Simulation summary

| compound | space group | system | method | remark | result |
|---|---|---|---|---|---|
| Hf2Zr3N4 | P-3m1 | neutral Zr vacancy (6-fold site), 36-atom cell, from the pure elements | DFT-HSE06 | doubtful: it includes the strain energy of another functional's geometry | formation energy E_f 2.2 eV |
| Hf₂Pd₂Cu₂InGa | P4̄m2 | - | HSEsol | - | D(E) averaged from about 0.4 eV below to about 0.4 eV above E_F 0.279 states/eV per atom |
| NbW₂Mo | Immm | - | PET-OMat-S (machine-learned potential) | - | cell volume per atom 17 Å³/atom |
| SrSbS₂I | P2₁/m | (110) face, 8.4 Å thick film | SOGGA | doubtful: the cells may differ in a second way, such as a distortion that only some of them made, so their differences needn't come from the stated change | computed bandgap energy 2.1 eV |
| Ca3Ag2Zn | Cmmm | (100) surface, 12.8 Å film | rev-vdW-DF2 | doubtful: it includes the strain energy of another functional's geometry | surface formation energy 0.8 J m-2 |
| Sc2MoAl3 | R-3m | neutral Sc vacancy, 24-atom cell, from the pure elements | DFT-HSE06 | doubtful: it includes the strain energy of another functional's geometry | formation energy E_f 3.3 eV |
| Ba₂SrIn | P1 | Ca substituting for Ba (11-fold site), 1 out of 16 | DFT-HSE06 | doubtful: this method may have relaxed the cell to another structure than the given one | D(E) averaged from about 0.4 eV below to about 0.4 eV above E_F 0.899 states/eV per atom |
| Ti₄TaNb₃C₈ | C2/m | neutral Ti vacancy defect (site 2 of 2), relative to the pure elements, supercell of 48 atoms | PET-OMat-S (machine-learned potential) | - | formation energy E_f 6.1 eV |
| Ru₂PtGa₃ | P4/mmm | Mn substituting for Ru, 1 out of 8 | DFT-r2SCAN | - | unit-cell parameter a 3.061 angstrom; c-axis lattice parameter 8.925 angstrom; mean dopant-site bond length (CN = 8) 2.669 angstrom; relative variation of the volume per atom 0.693 % |
| LiSc₂Ni | P4/mmm | - | DFT-r2SCAN | - | cell volume per atom 19 Å³/atom |
| NbMo4 | I4/m | - | SCAN+rVV10 | - | D(E) averaged from about 0.2 eV below to about 0.2 eV above E_F 0.490 states/eV per atom |
| Cd₅S₂Se₃ | I4̄m2 | (100) face, 6.3 Å thick film | SCAN+rVV10 | - | computed smallest direct gap 1.798 eV |
| Fe₄Co₃ | R3̄m | (0001) face, 17.0 Å thick film | HSEsol | - | computed bandgap energy 0.0 eV |
| Sn₂Ge₃C | Imm2 | (100) face, 3.9 Å thick film | DFT-r2SCAN | - | computed smallest direct gap 0.889 eV |
| BaAlSnH | P3m1 | (112̄0) face, 11.4 Å thick film | DFT-PBEsol | - | ionisation energy 3.9 eV |
| ScAgSn | P6₃mc | (101̄0) face, 7.9 Å thick film | TASK | - | E_vac − E_F 4.0 eV |